We ran r2SCAN meta-GGA on cubic double perovskite Ba₂ZnWO₆ (T = 300 K) and found that its frequency at which the normalised accumulated lattice thermal conductivity reaches 50% is 79 cm-1 and its frequency at which the normalised accumulated lattice thermal conductivity reaches 90% is 347 cm-1.